Calculations on an O atom (bonded to 2 Ga; 3.43 Å from the defect) at an O vacancy (charge 0; the missing O was bonded to 2 In and 1 Ga; nearest metals In at 1.3 Å, In at 1.8 Å, Ga at 2.9 Å, Zn at 3.3 Å and Zn at 3.5 Å) in In-Ga-Zn oxide (amorphous, 1:3:2 metal atomic ratio) with HSE06 on r2SCAN geometries (remark: such values missed their lab check; a learned potential made the glass) yield an oxygen-17 quadrupolar coupling C_Q of -5.03 MHz. Calculations on an O atom (bonded to 3 Ga; to 2 Ga and 1 Zn without the defect; 3.67 Å from the defect) at an O vacancy holding one H (charge -1; as H on metal; the missing O was bonded to 2 Ga and 2 Zn; nearest metals Ga at 1.8 Å, Zn at 2.1 Å, Zn at 2.1 Å, Ga at 2.4 Å and Ga at 3.3 Å) in amorphous oxide of Ga and Zn in the atomic ratio 2:1 with HSE06 on r2SCAN geometries (remark: such values missed their lab check; a learned potential made the glass; metals trap two of the electrons; includes a lasting rearrangement of the glass) yield an oxygen-17 quadrupolar coupling C_Q of -3.61 MHz. With r2SCAN meta-GGA, we obtain for an O atom (bonded to 1 In and 2 Ga; 3.39 Å from the defect) at an O vacancy (charge 0; the missing O was bonded to 2 In, 1 Ga and 1 Zn; nearest metals In at 1.9 Å, Ga at 2.2 Å, Zn at 2.4 Å, In at 2.8 Å and Ga at 3.5 Å) in In-Ga-Zn oxide (amorphous, 2:3:1 metal atomic ratio) (remark: such values missed their lab check; a learned potential made the glass) an oxygen-17 quadrupolar coupling C_Q of 6.06 MHz and an electric-field-gradient (EFG) asymmetry η of 0.29. With r2SCAN meta-GGA, we obtain for an O atom (bonded to 2 Ga and 1 Zn at 1.82 to 1.92 Å) in amorphous oxide of Ga and Zn in the atomic ratio 1:1 (defect-free, quenched sample 3) (remark: such values missed their lab check; a learned potential made the glass) an oxygen-17 quadrupolar coupling C_Q of 5.53 MHz and an electric-field-gradient (EFG) asymmetry η of 0.23. With r2SCAN meta-GGA, we obtain for an O atom (bonded to 4 Ga at 1.95 to 2.12 Å) in amorphous oxide of In and Ga in the atomic ratio 1:2 (defect-free, quenched sample 5) (remark: such values missed their lab check; a learned potential made the glass; the sign means little, as η is near 1) an oxygen-17 quadrupolar coupling C_Q of -2.83 MHz and an electric-field-gradient (EFG) asymmetry η of 0.95. With r2SCAN meta-GGA, we obtain for an O atom (bonded to 4 In at 2.13 to 2.26 Å) in amorphous oxide of In and Zn in the atomic ratio 2:1 (defect-free, quenched sample 3) (remark: such values missed their lab check; a learned potential made the glass) an oxygen-17 quadrupolar coupling C_Q of -3.01 MHz and an electric-field-gradient (EFG) asymmetry η of 0.62. With LAK on r2SCAN geometries, we obtain for an O atom (bonded to 1 In, 1 Ga and 1 Zn; to 2 In, 1 Ga and 1 Zn without the defect; 3.78 Å from the defect) at an O vacancy (charge 0; the missing O was bonded to 3 In and 1 Zn; nearest metals In at 1.9 Å, Zn at 1.9 Å, In at 2.1 Å, In at 3.2 Å and Zn at 3.5 Å) in In-Ga-Zn oxide (amorphous, 3:2:1 metal atomic ratio) (remark: such values missed their lab check; a learned potential made the glass; it may ionize in a larger cell) an oxygen-17 quadrupolar coupling C_Q of 4.02 MHz. With LAK on r2SCAN geometries, we obtain for an O atom (bonded to 2 In and 1 Zn; 2.99 Å from the defect) at an O vacancy holding two H (charge +2; as one H on metal and a hydroxyl; the missing O was bonded to 3 In and 1 Zn; nearest metals In at 2.1 Å, In at 2.2 Å, Zn at 2.7 Å, In at 2.7 Å and Zn at 2.9 Å) in amorphous In-Ga-Zn oxide (In:Ga:Zn = 3:1:1) (remark: such values missed their lab check; a learned potential made the glass) an oxygen-17 quadrupolar coupling C_Q of 3.96 MHz. Calculations on an O atom (bonded to 3 In; 3.60 Å from the defect) at an O vacancy (charge 0; the missing O was bonded to 2 In and 2 Zn; nearest metals In at 1.8 Å, In at 1.9 Å, Zn at 2.0 Å, Zn at 2.6 Å and Ga at 3.7 Å) in In-Ga-Zn oxide (amorphous, 5:1:6 metal atomic ratio) with r2SCAN meta-GGA (remark: such values missed their lab check; a learned potential made the glass) yield an oxygen-17 quadrupolar coupling C_Q of 4.35 MHz and an electric-field-gradient (EFG) asymmetry η of 0.27. Calculations on an O atom (neighbours Zn at 1.89 Å (which has 4 O), Zn at 1.89 Å (4 O), Zn at 1.94 Å (4 O); 2.55 Å from the defect) at interstitial H (charge -1; as H on metal; nearest metals Zn at 1.6 Å, Zn at 1.7 Å, Zn at 2.4 Å, Zn at 2.4 Å and Zn at 3.0 Å) in amorphous oxide of Ga and Zn in the atomic ratio 1:5 with r2SCAN meta-GGA (remark: such values missed their lab check; a learned potential made the glass; usually not the lowest form at this charge) yield an oxygen-17 quadrupolar coupling C_Q of 4.56 MHz and an electric-field-gradient (EFG) asymmetry η of 0.70. Calculations on an O atom (bonded to 1 In, 1 Ga and 2 Zn; to 2 In, 1 Ga and 1 Zn without the defect; 3.65 Å from the defect) at an O vacancy (charge +2; the missing O was bonded to 2 In and 1 Ga; nearest metals In at 2.0 Å, Ga at 2.1 Å, Ga at 2.5 Å, In at 2.7 Å and Ga at 3.3 Å) in amorphous InGaZnO4 (cooled at 3 K/ps) with r2SCAN meta-GGA (remark: such values missed their lab check; a learned potential made the glass) yield an oxygen-17 quadrupolar coupling C_Q of 3.24 MHz and an electric-field-gradient (EFG) asymmetry η of 0.59. With r2SCAN meta-GGA, we obtain for an O atom (bonded to 3 Ga at 1.80 to 2.12 Å) in amorphous oxide of Ga and Zn in the atomic ratio 5:1 (defect-free, quenched sample 7) (remark: such values missed their lab check; a learned potential made the glass) an oxygen-17 quadrupolar coupling C_Q of 4.75 MHz and an electric-field-gradient (EFG) asymmetry η of 0.71. With HSE06 on r2SCAN geometries, we obtain for an O atom (bonded to 3 In at 2.06 to 2.10 Å) in In-Ga-Zn oxide (amorphous, 10:1:1 metal atomic ratio) (defect-free, quenched sample 7) (remark: such values missed their lab check; a learned potential made the glass) an oxygen-17 quadrupolar coupling C_Q of 4.94 MHz. With r2SCAN meta-GGA, we obtain for an O atom (bonded to 4 In at 2.14 to 2.25 Å) in amorphous oxide of In and Ga in the atomic ratio 3:1 (defect-free, quenched sample 6) (remark: such values missed their lab check; a learned potential made the glass) an oxygen-17 quadrupolar coupling C_Q of -1.96 MHz and an electric-field-gradient (EFG) asymmetry η of 0.86. With r2SCAN meta-GGA, we obtain for an O atom (bonded to 4 In at 2.10 to 2.42 Å) in In-Ga-Zn oxide (amorphous, 5:1:3 metal atomic ratio) (defect-free, quenched sample 5) (remark: such values missed their lab check; a learned potential made the glass) an oxygen-17 quadrupolar coupling C_Q of 0.95 MHz and an electric-field-gradient (EFG) asymmetry η of 0.43. With HSE06 on r2SCAN geometries, we obtain for an O atom (bonded to 3 In and 1 Ga; 2.92 Å from the defect) at interstitial H (charge -1; as H on metal; nearest metals In at 1.8 Å, Ga at 2.5 Å, Ga at 2.8 Å, Ga at 2.9 Å and Ga at 3.0 Å) in amorphous oxide of In and Ga in the atomic ratio 2:1 (remark: such values missed their lab check; a learned potential made the glass; usually not the lowest form at this charge; includes a lasting rearrangement of the glass) an oxygen-17 quadrupolar coupling C_Q of -2.22 MHz. With LAK on r2SCAN geometries, we obtain for an O atom (bonded to 3 Ga; to 3 Ga and 1 Zn without the defect; 2.93 Å from the defect) at interstitial H (charge -1; as H on metal; nearest metals Ga at 1.5 Å, Zn at 2.3 Å, Ga at 3.1 Å, Ga at 3.2 Å and Ga at 3.2 Å) in In-Ga-Zn oxide (amorphous, 1:2:1 metal atomic ratio) (remark: such values missed their lab check; a learned potential made the glass; usually not the lowest form at this charge) an oxygen-17 quadrupolar coupling C_Q of 4.39 MHz. Calculations on an O atom (bonded to 1 In, 2 Ga and 1 Zn; 3.42 Å from the defect) at an O vacancy holding two H (charge +2; as one H on metal and a hydroxyl; the missing O was bonded to 3 In and 1 Zn; nearest metals In at 2.2 Å, In at 2.4 Å, Zn at 2.5 Å, In at 3.1 Å and In at 3.2 Å) in In-Ga-Zn oxide (amorphous, 1:3:6 metal atomic ratio) with r2SCAN meta-GGA (remark: such values missed their lab check; a learned potential made the glass) yield an oxygen-17 quadrupolar coupling C_Q of -1.68 MHz and an electric-field-gradient (EFG) asymmetry η of 0.85. With r2SCAN meta-GGA, we obtain for an O atom (bonded to 4 In; 3.15 Å from the defect) at an O vacancy with one H 2.9 Å away (charge -1; as H on metal; the missing O was bonded to 3 In and 1 Zn; the metals nearest to the vacant site are In at 1.9 Å, In at 2.1 Å, Zn at 2.2 Å, In at 2.2 Å and In at 3.6 Å) in amorphous In-Ga-Zn oxide (In:Ga:Zn = 4:1:1) (remark: such values missed their lab check; a learned potential made the glass; it may ionize in a larger cell; metals trap two of the electrons, and in HSE06 such forms are almost never as stable as charge +1; the sign means little, as η is near 1) an oxygen-17 quadrupolar coupling C_Q of -1.34 MHz and an electric-field-gradient (EFG) asymmetry η of 0.92. With r2SCAN meta-GGA, we obtain for an O atom (of a hydroxyl; neighbours In at 2.09 Å (which has 5 O), In at 2.16 Å (6 O); H at 0.978 Å; 0.98 Å from the defect) at an O vacancy holding two H (charge +2; as one H on metal and a hydroxyl; the missing O was bonded to 2 In and 1 Zn; nearest metals Zn at 1.8 Å, In at 2.2 Å, In at 2.5 Å, In at 3.4 Å and In at 3.4 Å) in amorphous oxide of In and Zn in the atomic ratio 5:1 (remark: such values missed their lab check; a learned potential made the glass) an oxygen-17 quadrupolar coupling C_Q of -5.68 MHz and an electric-field-gradient (EFG) asymmetry η of 0.82. Calculations on an O atom (bonded to 3 In and 2 Zn; to 3 In and 1 Zn without the defect; 2.75 Å from the defect) at an O vacancy (charge 0; the missing O was bonded to 2 In and 2 Zn; nearest metals Zn at 1.4 Å, In at 1.8 Å, Zn at 1.9 Å, In at 2.5 Å and In at 3.5 Å) in amorphous In-Ga-Zn oxide (In:Ga:Zn = 2:1:3) with HSE06 on r2SCAN geometries (remark: such values missed their lab check; a learned potential made the glass) yield an oxygen-17 quadrupolar coupling C_Q of 2.22 MHz. With r2SCAN meta-GGA, we obtain for an O atom (bonded to 1 In and 2 Ga; 3.35 Å from the defect) at an O vacancy (charge 0; the missing O was bonded to 2 In and 1 Ga; nearest metals Ga at 1.6 Å, In at 2.0 Å, In at 2.3 Å, In at 3.6 Å and In at 3.7 Å) in amorphous oxide of In and Ga in the atomic ratio 1:1 (remark: such values missed their lab check; a learned potential made the glass) an oxygen-17 quadrupolar coupling C_Q of 5.04 MHz and an electric-field-gradient (EFG) asymmetry η of 0.42. Calculations on an O atom (bonded to 3 Ga and 1 Zn; 2.60 Å from the defect) at an O vacancy holding two H (charge +2; as one H on metal and a hydroxyl; the missing O was bonded to 1 In, 1 Ga and 1 Zn; nearest metals Ga at 2.0 Å, In at 2.2 Å, Zn at 2.2 Å, Ga at 3.2 Å and Ga at 3.8 Å) in In-Ga-Zn oxide (amorphous, 1:4:1 metal atomic ratio) with HSE06 on r2SCAN geometries (remark: such values missed their lab check; a learned potential made the glass) yield an oxygen-17 quadrupolar coupling C_Q of -2.37 MHz. Calculations on an O atom (bonded to 4 Zn; 2.82 Å from the defect) at an O vacancy holding one H (charge -1; as H on metal; the missing O was bonded to 1 In and 3 Zn; nearest metals Zn at 1.6 Å, Zn at 1.9 Å, In at 2.1 Å, Zn at 2.5 Å and Zn at 3.1 Å) in amorphous In-Zn oxide (In:Zn = 1:5) with r2SCAN meta-GGA (remark: such values missed their lab check; a learned potential made the glass; it may ionize in a larger cell; metals trap two of the electrons, and in HSE06 such forms are almost never as stable as charge +1) yield an oxygen-17 quadrupolar coupling C_Q of 1.82 MHz and an electric-field-gradient (EFG) asymmetry η of 0.50.